Relaxed structures from a DFT study of these cases:
- MoO2Cl2 adsorbed on a full inhibitor layer of (dimethylamino)trimethylsilane (bound by SiMe3(NMe2) → SiC5H14N* + ½ H2; 1.9 per nm²) on bare Ir(111)
- the reaction MoO2Cl2 → MoO2Cl* + Cl* at a full inhibitor layer of (dimethylamino)trimethylsilane (bound by SiMe3(NMe2) → SiC5H14N* + ½ H2; 1.9 per nm²) on bare Ir(111)
- the reaction [C5H14NSi]* + MoO2Cl2 → Cl* + [C5H14NSi]MoO2Cl* at a full inhibitor layer of (dimethylamino)trimethylsilane (bound by SiMe3(NMe2) → SiC5H14N* + ½ H2; 1.9 per nm²) on bare Ir(111)
- MoO2Cl2 adsorbed on a full inhibitor layer of (dimethylamino)trimethylsilane (bound by SiMe3(NMe2) → SiC5H14N* + ½ H2; 1.9 per nm²), less one molecule per cell, on bare Ir(111)
- the reaction MoO2Cl2 → MoO2Cl* + Cl* at a full inhibitor layer of (dimethylamino)trimethylsilane (bound by SiMe3(NMe2) → SiC5H14N* + ½ H2; 1.9 per nm²), less one molecule per cell, on bare Ir(111)

They can include metastable forms and reference structures, such as a clean host or a free molecule. Learned potentials proposed many of the starting structures, and made any amorphous part.

A slab (C10Cl2H28Ir100MoN2O2Si2), relaxed in r2SCAN+rVV10 with the first 50 atoms held:
147
Lattice="13.5546 0 0 -6.7773 11.7386 0 0 0 25" pbc="T T F"
Ir 0 1.565 6
Ir 2.711 1.565 6
Ir 5.422 1.565 6
Ir 8.133 1.565 6
Ir 10.844 1.565 6
Ir -1.355 3.913 6
Ir 1.356 3.913 6
Ir 4.066 3.913 6
Ir 6.777 3.913 6
Ir 9.488 3.913 6
Ir -2.711 6.261 6
Ir 0 6.261 6
Ir 2.711 6.261 6
Ir 5.422 6.261 6
Ir 8.133 6.261 6
Ir -4.066 8.608 6
Ir -1.355 8.608 6
Ir 1.356 8.608 6
Ir 4.066 8.608 6
Ir 6.777 8.608 6
Ir -5.422 10.956 6
Ir -2.711 10.956 6
Ir 0 10.956 6
Ir 2.711 10.956 6
Ir 5.422 10.956 6
Ir 1.355 0.783 8.213
Ir 4.066 0.783 8.213
Ir 6.777 0.783 8.213
Ir 9.488 0.783 8.213
Ir 12.199 0.783 8.213
Ir 0 3.13 8.213
Ir 2.711 3.13 8.213
Ir 5.422 3.13 8.213
Ir 8.133 3.13 8.213
Ir 10.844 3.13 8.213
Ir -1.356 5.478 8.213
Ir 1.355 5.478 8.213
Ir 4.066 5.478 8.213
Ir 6.777 5.478 8.213
Ir 9.488 5.478 8.213
Ir -2.711 7.826 8.213
Ir 0 7.826 8.213
Ir 2.711 7.826 8.213
Ir 5.422 7.826 8.213
Ir 8.133 7.826 8.213
Ir -4.066 10.174 8.213
Ir -1.355 10.174 8.213
Ir 1.355 10.174 8.213
Ir 4.066 10.174 8.213
Ir 6.777 10.174 8.213
Ir 10.841 0.007 10.392
Ir 1.349 2.349 10.373
Ir 4.07 2.347 10.376
Ir 6.782 2.347 10.376
Ir 9.498 2.342 10.394
Ir 12.187 2.354 10.423
Ir -2.697 4.691 10.409
Ir -0.018 4.687 10.412
Ir 2.715 4.702 10.381
Ir 5.421 4.719 10.411
Ir 8.136 4.694 10.381
Ir -1.357 7.045 10.373
Ir 1.359 7.045 10.379
Ir 4.076 7.049 10.432
Ir 6.765 7.04 10.401
Ir -4.062 7.05 10.4
Ir -5.405 9.378 10.418
Ir -2.708 9.394 10.425
Ir -0.002 9.396 10.398
Ir 2.717 9.385 10.403
Ir 5.413 9.384 10.395
Ir -4.059 11.733 10.389
Ir -1.352 11.72 10.437
Ir 1.348 11.728 10.404
Ir 6.776 11.736 10.374
Ir 0.023 1.553 12.541
Ir 2.703 1.599 12.543
Ir 8.118 1.585 12.55
Ir 1.37 3.912 12.544
Ir 6.788 3.905 12.55
Ir -2.708 6.239 12.538
Ir 8.134 6.235 12.543
Ir 1.357 8.58 12.546
Ir 6.777 8.62 12.543
Ir -5.453 10.97 12.548
Ir 2.711 10.961 12.532
Ir 5.44 10.965 12.536
Ir 5.428 1.611 12.552
Ir 4.056 3.902 12.554
Ir 9.478 3.912 12.553
Ir 2.694 6.244 12.557
Ir 0.008 6.267 12.553
Ir -4.112 8.595 12.647
Ir -1.315 8.565 12.65
Ir -2.734 11.028 12.642
Ir 0.027 10.969 12.634
Ir 10.836 1.54 12.674
Ir -1.345 3.91 12.724
Ir 5.426 6.255 12.715
Ir 4.064 8.633 12.671
O -3.848 8.432 14.714
C 10.851 1.277 14.771
C 4.069 8.898 14.766
H 0.873 3.889 14.945
H 9.164 4.449 14.911
H 2.402 5.715 14.919
H 7.663 6.308 14.925
Mo -2.176 9.083 14.868
N -1.248 3.894 14.964
N 5.538 6.283 14.963
H 4.892 9.564 15.048
Cl 0.1 10.674 15.02
H 11.682 0.618 15.051
H 9.931 0.768 15.088
H 6.309 4.32 15.15
H -0.502 5.872 15.137
H 6.92 7.903 15.127
H 3.141 9.395 15.082
Cl -3.044 11.314 15.096
H 0.14 2.289 15.164
H 4.542 4.419 15.183
H -2.268 5.748 15.165
C 0.05 3.346 15.429
C 6.837 6.849 15.406
C 5.459 4.908 15.513
C -1.344 5.274 15.499
Si 10.97 2.863 15.698
Si 4.197 7.314 15.697
C 9.401 3.86 15.805
C 2.627 6.319 15.807
H 1.786 7.006 15.948
H 8.566 3.171 15.964
O -1.417 8.184 16.09
H 0.144 3.468 16.513
H 6.946 6.747 16.491
H 5.492 4.937 16.61
H -1.317 5.266 16.596
H 9.447 4.552 16.652
H 2.664 5.641 16.665
C 11.457 2.495 17.474
C 4.69 7.69 17.469
H 5.53 8.382 17.542
H 12.297 1.804 17.553
H 3.83 8.169 17.946
H 10.596 2.017 17.952
H -1.867 3.391 18.056
H 4.925 6.798 18.056

A slab (C10Cl2H28Ir100MoN2O2Si2), relaxed in r2SCAN+rVV10 with the first 50 atoms held:
147
Lattice="13.5546 0 0 -6.7773 11.7386 0 0 0 25" pbc="T T F"
Ir 0 1.565 6
Ir 2.711 1.565 6
Ir 5.422 1.565 6
Ir 8.133 1.565 6
Ir 10.844 1.565 6
Ir -1.355 3.913 6
Ir 1.356 3.913 6
Ir 4.066 3.913 6
Ir 6.777 3.913 6
Ir 9.488 3.913 6
Ir -2.711 6.261 6
Ir 0 6.261 6
Ir 2.711 6.261 6
Ir 5.422 6.261 6
Ir 8.133 6.261 6
Ir -4.066 8.608 6
Ir -1.355 8.608 6
Ir 1.356 8.608 6
Ir 4.066 8.608 6
Ir 6.777 8.608 6
Ir -5.422 10.956 6
Ir -2.711 10.956 6
Ir 0 10.956 6
Ir 2.711 10.956 6
Ir 5.422 10.956 6
Ir 1.355 0.783 8.213
Ir 4.066 0.783 8.213
Ir 6.777 0.783 8.213
Ir 9.488 0.783 8.213
Ir 12.199 0.783 8.213
Ir 0 3.13 8.213
Ir 2.711 3.13 8.213
Ir 5.422 3.13 8.213
Ir 8.133 3.13 8.213
Ir 10.844 3.13 8.213
Ir -1.356 5.478 8.213
Ir 1.355 5.478 8.213
Ir 4.066 5.478 8.213
Ir 6.777 5.478 8.213
Ir 9.488 5.478 8.213
Ir -2.711 7.826 8.213
Ir 0 7.826 8.213
Ir 2.711 7.826 8.213
Ir 5.422 7.826 8.213
Ir 8.133 7.826 8.213
Ir -4.066 10.174 8.213
Ir -1.355 10.174 8.213
Ir 1.355 10.174 8.213
Ir 4.066 10.174 8.213
Ir 6.777 10.174 8.213
Ir 2.716 0 10.375
Ir 8.126 0.005 10.419
Ir 10.843 0.009 10.398
Ir 1.357 2.346 10.379
Ir 6.78 2.345 10.394
Ir 9.486 2.332 10.431
Ir 4.069 2.352 10.371
Ir 12.19 2.352 10.423
Ir -2.697 4.682 10.401
Ir -0.01 4.683 10.402
Ir 2.722 4.701 10.386
Ir 5.423 4.715 10.404
Ir 8.135 4.688 10.387
Ir -1.35 7.04 10.37
Ir 1.364 7.041 10.376
Ir 4.076 7.049 10.431
Ir 6.764 7.039 10.397
Ir -4.062 7.067 10.411
Ir -2.707 9.396 10.379
Ir 0.007 9.407 10.405
Ir 2.721 9.389 10.4
Ir 5.414 9.385 10.398
Ir 8.13 9.387 10.382
Ir -6.757 11.725 10.413
Ir -1.371 11.732 10.432
Ir 0.026 1.565 12.541
Ir 2.718 1.599 12.545
Ir 1.372 3.914 12.544
Ir 6.787 3.943 12.545
Ir 8.15 6.245 12.545
Ir -2.705 6.263 12.549
Ir 0.013 6.266 12.548
Ir -1.336 8.566 12.545
Ir 1.352 8.581 12.549
Ir 6.769 8.604 12.538
Ir 2.726 10.944 12.54
Ir 5.432 10.957 12.541
Ir 5.374 1.603 12.648
Ir 8.171 1.601 12.645
Ir 4.062 3.897 12.551
Ir 9.495 3.931 12.554
Ir 2.697 6.246 12.556
Ir -4.064 8.557 12.582
Ir -5.462 10.98 12.586
Ir -2.712 10.952 12.569
Ir 10.859 1.55 12.678
Ir -1.328 3.926 12.724
Ir 5.429 6.257 12.722
Ir 4.065 8.629 12.674
Ir 0.011 10.873 12.654
Cl -4.063 10.153 14.529
Mo 6.382 0.889 14.739
C 10.944 1.346 14.78
O 7.949 1.698 14.795
C 4.057 8.874 14.774
O -0.085 10.879 14.766
H 0.945 3.88 14.914
H 9.089 4.358 14.927
H 2.4 5.71 14.921
H 7.671 6.322 14.943
N -1.177 3.946 14.968
N 5.55 6.277 14.972
H 11.817 0.741 15.052
H 10.061 0.794 15.118
H -0.362 5.893 15.108
H 6.906 7.911 15.136
H 3.123 9.36 15.085
H 4.869 9.553 15.061
H 0.171 2.306 15.162
H 6.352 4.329 15.158
H 4.582 4.393 15.186
H -2.13 5.836 15.158
C 0.113 3.367 15.416
C 6.84 6.857 15.42
C 5.489 4.9 15.518
C -1.222 5.332 15.49
Si 11.03 2.935 15.714
Si 4.203 7.294 15.707
C 2.649 6.276 15.827
C 9.51 3.998 15.874
H 1.812 6.953 16.022
H 8.736 3.404 16.363
Cl 5.008 1.537 16.458
H 0.23 3.497 16.497
H 9.725 4.87 16.499
H 6.942 6.758 16.506
H 5.52 4.921 16.615
H -1.179 5.324 16.587
H 2.719 5.564 16.655
C 11.533 2.554 17.485
C 4.691 7.676 17.48
H 12.372 1.861 17.553
H 5.52 8.381 17.553
H 10.675 2.075 17.967
H 3.824 8.143 17.957
H -1.783 3.445 18.072
H 4.938 6.788 18.068
